Formula & Space group & Case & Functional & Remark & Result \\
\hline
α-Al₂O₃(0001), hydroxylated, 15.3 bridging OH groups/nm² & - & reaction O-H* + SiMe3Cl → O-SiMe3* + HCl (first ligand exchange), 1.37 nm² cell & transition-state theory on rev-vdW-DF2//r²SCAN+rVV10 & r2SCAN+rVV10 missed its lab check on barriers; a lower path may exist & log10(k/s⁻¹) from the adsorbed state at 100 °C -9.6; log10(k/s⁻¹) from the adsorbed state at 200 °C -4.8; log10(k/s⁻¹) from the adsorbed state at 300 °C -1.7; log10(k/s⁻¹) from the adsorbed state at 400 °C 0.5 \\
hcp strontium & - & - & r²SCAN + Boltzmann transport with electron-phonon scattering & - & a-axis phonon-limited resistivity at 295 K 12.2 μΩ cm; ρc(295 K), phonon-limited 10.4 μΩ cm; phonon-limited resistivity 3/Tr(σ) at 295 K 11.6 μΩ cm; carrier mean free path of the electrons at 295 K, as the ρλ product over the electron-phonon resistivity 25.5 nm \\
free pair of neutral aluminum and cobalt atoms & - & lowest electronic state found, spin-unrestricted & scalar-relativistic MP2 & less sure, as one determinant describes the pair poorly; unlike r2SCAN's & net number of unpaired spins at a separation of 1.8 Å 0.00 \\
amorphous In-Ga mixed oxide with a molar In-to-Ga ratio of 3:1 & - & In atom (neighbours O at 2.13, 2.14, 2.16 and 2.18 Å; H at 1.77 Å; nearest metal In at 3.18 Å; 1.77 Å from the defect) at interstitial H (charge -1; as H on metal; nearest metals In at 1.8 Å, In at 2.0 Å, Ga at 3.3 Å, Ga at 3.4 Å and Ga at 3.5 Å) & HSE06 ΔSCF on r²SCAN geometries & not checked against measurements; a learned potential made the glass; usually not the lowest form at this charge; includes a lasting rearrangement of the glass; without the cell's charged background, about 0.2 eV higher per unit of positive charge & ΔBE(In 3d) relative to the In mean in the defect-free film -0.12 eV \\
amorphous TiO₂ surface with an OH density of 4.1 nm⁻² & - & reaction O-H* + HfCp2Me2 → O-Hf(C5H5)2Me* + CH4 (HfCp2Me2 = bis(cyclopentadienyl)dimethylhafnium), 1.46 nm² cell & r²SCAN+rVV10 & this method missed its lab check on barriers; one patch of a glass that a learned potential made & activation energy Ea referenced to the adsorbed state 0.32 eV; ETS relative to the separated reactants -0.77 eV \\
interstitial N in the coincidence interface between Ta-terminated WC-type TaN(0001) and Si-terminated CoSi₂(111) & - & one solute atom per 0.86 nm², matched at 7:12 surface cells, rotated by 10.9°, TaN strained by -2.2% and -2.2% & r²SCAN & this method missed its lab check; an idealized interface, with no sites tried inside the TaN; the conductor would break within itself first & change in ideal work of separation per segregant atom, Rice-Wang thermodynamic model, segregant on the CoSi₂ fracture surface (negative if embrittling) 1.34 eV; areal change in work of separation caused by the solute (negative if embrittling), solute on the CoSi₂ fracture surface 0.25 J/m2 \\
isolated slab with 8 metal-atom layers built from bulk ferroelectric Pca21 HfO₂ in the (101) orientation & - & polar axis c, with 1 × (O replaced by NH) on each face per 36 Å² cell & LDA on r²SCAN+rVV10 geometries & not checked against measurements; it may have no barrier to the lower form; sensitive to the arrangement of H; only metastable & vacuum-level shift on going from the negatively to the positively polarised face -1.75 eV \\
a-Si₃N₄ slab terminated by NH₂ (4.3 nm⁻²) and NH (4.3 nm⁻²) & - & reaction N-H* + Ru(EtCp)2 → N-Ru(EtCp)* + EtCpH (Ru(EtCp)2 = bis(ethylcyclopentadienyl)ruthenium) at a full inhibitor layer of methanesulfonic acid (bound by MeSO3H + NH2* → CH3SO3* + NH3; 3.4 per nm²), 1.16 nm² cell, gas at 10 Pa & transition-state theory on r²SCAN+rVV10 & not checked against measurements; a higher saddle may lie on the way; its edge-sharing tetrahedra may be unusually reactive; one patch of a glass that a learned potential made; the slab has a lower form; with estimated vibrations & Arrhenius activation energy at 250 °C, relative to the adsorbed state 4.24 eV; log10(ν / s⁻¹) of the reaction out of the adsorbed state at 250 °C 12.9; log10[k(250 °C)/s⁻¹] for the adsorbed precursor state reacting -27.9; log10 of the rate constant of the reverse reaction in s⁻¹ at 250 °C 6.5; log10 of the probability of reaction per gas-surface collision at 250 °C -39.8 \\
nickel disilicide (NiSi₂) & - & loosely packed step along the [11-2] direction on the (111) facet, fluorite structure, unreconstructed, terrace ending in a whole Si-Ni-Si layer, one layer high, from the vicinal (021) surface with terraces 3.8 Å wide, third lowest-energy edge termination in PBEsol at midway chemical potentials, whose least coordinated atom is Si with 4 neighbours, stoichiometric, for the Ni atom with 5 neighbours within 2.80 Å & GGA-PBEsol & - & outward relaxation perpendicular to the vicinal surface relative to the bulk-terminated position -0.20 Å; mean signed deviation of bond lengths from their bulk values -3.2 %; mean energy of the filled d states (EF set to zero) -2.56 eV \\
SiBr₂ bound to the silicon-terminated (10-11) face of hexagonal-phase MoSi₂ & - & - & RPBE//rev-vdW-DF2 & the same calculation in rev-vdW-DF2 missed its lab check; some starts fell apart, so it may be short-lived & adsorption energy, with more negative values meaning stronger binding -1.58 eV; formation energy E_f with respect to gaseous HBr, SiH₄ and H₂ -1.71 eV \\
the aqueous half-reaction [Ru(HO2)2(H2O)4]²⁺ + e⁻ ⇌ [Ru(HO2)2(H2O)4]⁺ & - & ligand, in any protonation state: peroxide & ωB97M-V/SMD//B3LYP-D4 with 12 explicit outer waters & the method's mean absolute error on like measurements is 0.19 V & E⁰ vs. standard hydrogen electrode 1.38 V \\
amorphous Ga-Zn oxide (Ga:Zn = 1:5) & - & O atom (neighbours Zn at 1.91 Å (which has 3 O), Zn at 1.93 Å (3 O), Zn at 2.01 Å (3 O), Zn at 2.03 Å (4 O); 2.99 Å from the defect) at an O vacancy (charge +1; the missing O was bonded to 5 Zn; nearest metals Zn at 2.2 Å, Zn at 2.2 Å, Zn at 2.3 Å, Zn at 2.4 Å and Zn at 2.7 Å) & LAK on r²SCAN geometries & not checked against measurements; a learned potential made the glass; it may ionize in a larger cell; this form is never the stable one in HSE06 & ¹⁷O isotropic hyperfine coupling constant -84.0 MHz; principal value of A(¹⁷O) with the smallest magnitude -76.0 MHz; intermediate-magnitude ¹⁷O A-tensor principal component -76.0 MHz; largest-magnitude ¹⁷O A-tensor principal component -99.0 MHz \\
rhodium adatom on the Al termination of CsCl-type RhAl(210) & - & ideal cut, lowest-energy termination & PBEsol + transition-state theory with r²SCAN vibrations & the same calculation in r2SCAN missed its lab check on pure metals' adatoms; a lower path may exist & log10 of the defect diffusion coefficient in cm²/s at 300 °C perpendicular to [001] -23.6; log10 of the surface-layer thickness–diffusivity product for mass transport (δD, cm^3 s^-1), 100 °C, across [001], at exact stoichiometry -52.2; log10 of the surface-layer thickness–diffusivity product for mass transport (δD, cm^3 s^-1), 300 °C, across [001], at exact stoichiometry -36.8; log10 of the surface-layer thickness–diffusivity product for mass transport (δD, cm^3 s^-1), 400 °C, across [001], at exact stoichiometry -32.5 \\
the reaction Ru(C6H6)(chd)* → Ru(cyclo[CH2CHCHCHCHCH])(C6H6)* + H* on Ru(0001) precovered with 1.3 chd per nm² & - & 1.59 nm² cell, chd: 1,3-cyclohexadiene & rev-vdW-DF2 & this method missed its lab check on clean surfaces' barriers; the search may have missed a lower arrangement of the layer; any barrier to entering the layer is left out & apparent activation energy relative to the gas-phase reactant -0.26 eV \\
amorphous In-Ga-Zn oxide (In:Ga:Zn = 3:1:2) & - & O atom (bonded to 3 In and 1 Zn at 1.99 to 2.24 Å), defect-free, quenched sample 3 & LAK on r²SCAN geometries & such values missed their lab check; a learned potential made the glass & ¹⁷O quadrupolar coupling constant C_Q 2.34 MHz \\
single arsenic solute atom on a substitutional site 5.2 Å below the (111) surface of molybdenum & - & - & rev-vdW-DF2 & this method missed its lab check on pure metals & E_form(As_Mo) with respect to AsH₃(g) − 3/2 H₂(g) and solid Mo -0.16 eV \\
indium substituting for tin in a free-standing black-phosphorus-like puckered SnS monolayer & - & - & r²SCAN+rVV10 & a lower bound, as the guest's own compounds aren't counted; not checked against measurements & neutral-state formation energy at Sn-rich chemical potentials, with solid indium as the In source 0.39 eV; neutral-state formation energy at S-rich chemical potentials, with solid indium as the In source -0.38 eV \\
polar o-ZrO₂ with 6.25% of the cations replaced by Ge & - & (111) film at -1% biaxial strain, one quasi-random Zr30Ge2O64 cell, single domain, axis 1 the long one and 3 along the polarization as counted from fluorite & GGA-PBEsol & not checked against measurements & piezoelectric tensor component e33 -2.14 C/m2; piezoelectric tensor component e31 -2.18 C/m2; piezoelectric tensor component e32 -2.34 C/m2; piezoelectric tensor component e15 -0.37 C/m2; piezoelectric tensor component e24 1.00 C/m2 \\
OH-terminated α-cristobalite SiO₂(101) bearing 4.9 single Si–OH groups per square nanometer & - & S atom (in C2H7HfO2S; bonded to H and Hf; accepting an H bond from O) of the adsorbed product of the step O-Hf(OMe)3* + H2S → O-Hf(OMe)2(SH)* + MeOH (earlier: Hf(OMe)4 monomer binds at O-H and loses OMe as MeOH), coverage 0.61 per nm² & PBEsol ΔSCF on r²SCAN+rVV10 geometries & its lab check passed, but had no case like this; the product may have lower forms & S 2p3/2 core-level binding energy (CLBE, from the surface's pre-adsorption vacuum level, aligned to one measured peak) 168.05 eV \\
reaction CrH₂(g) + e⁻ → CrH⁻(g) + H(g) & - & - & CCSD(T)//ωB97X-D3(BJ) & not checked against measurements; a ground state's spin is unsure & reaction threshold energy from thermochemistry at 0 K 1.65 eV \\
non-crystalline Nb₂O₅ & - & one H2 molecule, at one cell's lowest site, centred 2.79 Å from the nearest atom of the undisturbed glass, closest contact H to O 2.54 Å & rev-vdW-DF2 on r²SCAN+rVV10 geometries & not checked against measurements; a learned potential made the glass & dissolution energy (referenced to the free gas, negative if favorable) -0.10 eV \\
amorphous InGaZnO4 (cooled at 270 K/ps) & - & O atom (neighbours Ga at 1.91 Å (which has 4 O), Ga at 1.94 Å (5 O), In at 2.17 Å (4 O); 3.69 Å from the defect) at interstitial H (charge -1; as H on metal; nearest metals In at 1.8 Å, Zn at 2.1 Å, In at 2.8 Å, Ga at 3.1 Å and Zn at 3.3 Å) & LAK on r²SCAN geometries & such values missed their lab check; a learned potential made the glass; usually not the lowest form at this charge; includes a lasting rearrangement of the glass & ¹⁷O quadrupolar coupling constant C_Q 5.21 MHz; asymmetry parameter of the nuclear quadrupole interaction 0.50 \\
Cl-doped amorphous In-Zn-O (one Cl_O, In:Zn = 2:1) & - & - & DD-PBE0 & a learned potential made the glass; not checked against measurements; the sites that gave a value needn't be typical & site-to-site spread (1σ) in the reaction energy of filling V_O from ½Cl₂ (empty q = 0, filled q = +1, EF at the CBM) 0.31 eV \\
regular aluminum-oxygen bond near the interface of amorphous Al₂O₃ on amorphous InGaZn₄O₇ & - & 0.9 Å into the amorphous Al2O3 from interface 1, total charge 0, reaction: Al-O + H2 → Al-H + H-O & r²SCAN + harmonic transition-state theory & one path at one site in one model; only H's modes are counted, with one too many at the saddle; no tunnelling; not checked against measurements & kH/kD for the reverse reaction at 125 °C 2.2; kH/kD for the reverse reaction at 400 °C 1.6 \\
clean (110)-oriented GaAs surface & - & C atom (in CH3; bonded to 3 H, and to Ga of the surface) of reacted InMe3 (split into C2H6In (on As) and CH3 (on Ga)), coverage 0.74 per nm² & r²SCAN ΔSCF on r²SCAN+rVV10 geometries & not checked against measurements; other products may be lower & C 1s CLS (ref.: C bonded to 3 H and In in InMe3 gas) -1.33 eV; initial-state part of the C 1s shift (relative to C bonded to 3 H and In in gaseous InMe3) 0.39 eV; final-state (screening) part of the C 1s shift (relative to C bonded to 3 H and In in gaseous InMe3) -1.72 eV \\
La,Sc-codoped polar orthorhombic (Pca2_1) Hf₀.₅Zr₀.₅O₂ with La on 3.12% and Sc on 3.12% of the cation sites and compensating vacancies on 1.56% of the O sites & - & stress-free, one quasi-random Hf15Zr15LaScO63 cell, uniform polarization reversal with oxygen crossing the cation planes, through Pbcm & LDA & the same calculation in r2SCAN+rVV10 missed its lab check; real films switch at far lower fields & Ec,int from the path's maximum slope, forward direction 17.0 MV/cm; intrinsic Ec from the steepest slope of the path (backward) 17.6 MV/cm \\
bare Cu2O(111) & - & ordered monolayer of the phosphonic acid C12H11O3P (R-PO(OH)2 → RPO3H* + H*, R = biphenyl-4-yl, H* on a surface anion) & r²SCAN+rVV10 on rev-vdW-DF2 geometries & not checked against measurements; a non-stoichiometric surface may be more stable; a small difference, which magnifies errors; at one density or more, not every molecule is bonded to the surface; at one density or more, protons moved, so the layer isn't quite the equation's product; at one density or more, includes a rearrangement of the surface & differential reaction energy per molecule from 3.23 to 4.84 molecules/nm² (negative = favorable) -2.4 eV \\
the gas-phase ion-pair formation e⁻ + AsCl2(NCO) → AsCl(NCO)⁺ + Cl⁻ + e⁻ & - & - & CCSD(T)//ωB97X-D3(BJ) & not checked against measurements & reaction threshold energy from thermochemistry at 0 K 7.96 eV \\
antipolar orthorhombic (Pbca) Hf0.5Zr0.5O2 with Ge on 3.12% of the cation sites and uncompensated vacancies on 1.56% of the O sites & - & stress-free, one quasi-random Zr16Hf15GeO63 cell & r²SCAN+rVV10 & - & effective CN of O 3.4; mean interatomic distance from O to its bonded neighbors 2.134 Å \\
amorphous InGaO_x with In/Ga = 1/1 (atomic ratio) & - & - & r²SCAN & a learned potential made the glass & mean q_Bader(In) 1.96 e; mean q_Bader(Ga) 1.95 e; mean q_Bader(O) -1.30 e \\
the gas-phase reaction AlMe2(StBu) → AlMe2(SH) + Me2C=CH2 & - & - & CCSD(T)//PBE0-D3(BJ) & not checked against measurements & HTS − H_reactants at 298 K, single step 240.5 kJ mol⁻¹ \\
zirconium mononitride (ZrN) & Fm-3m & Mn_N & r²SCAN & - & q_Bader(Mn) -1.70 e; Mn magnetic moment 0.0 μ_B; V_rel 11.5 Å³; minimum Mn-Zr distance 2.35 Å \\